Simulation summary

Crystal & Space group & Case & Method & Result \\
\hline
In3GaSe4 & P3m1 & +1% uniaxial strain along [11-20] & PBE+D3(BJ) & unit cell dimension a 3.965 Å; cell length c 16.56 Å; D_calc 5.345 g/cm3; mean NN distance 2.616 Å; shortest center-to-vertex distance in the In coordination polyhedron 2.628 Å; longest In bond length in the first coordination shell 2.790 Å \\
scandium nickel antimonide (Sc5NiSb3) & P6_3/mcm & - & MACE-MPA-0 (machine-learned potential) & lowest zone-center optical phonon frequency (negative if imaginary) -38.38 1/cm \\
zirconium tungsten telluride (ZrWTe8) & P422 & biaxially strained by +2.4% in the (001) plane & PBEsol & out-of-plane strain ε_⊥ for the (001) orientation -0.863 % \\
sodium tungsten oxide (Na2WO4) & Fd-3m & - & PBE & hole effective mass m_h* harmonically averaged over directions 4.651 m_e \\
MoFe4BSi & Cmc21 & - & PBE & unit cell dimension a 10.29 Å; unit-cell parameter b 7.951 Å; cell length c 7.600 Å \\
hcp Ru & P6_3/mmc & biaxially strained by -1% in the (0001) plane & PBEsol & electronic DOS in a window of about ±0.2 eV centered on the Fermi energy 0.758 states/eV per atom; mean magnitude of the group velocity on the Fermi surface 7.111 10⁵ m/s; half-trace of the in-plane stress tensor (compression negative) -7.688 GPa \\
tin germanide (SnGe) & C2/m & biaxially strained by +0.75% in the (001) plane & PBEsol & computed E_gap 0.00 eV \\
zinc iron gallium oxide (Zn2FeGaO5) & P6_3/mmc & - & PBE+U & maximum local spin moment 4.320 μB \\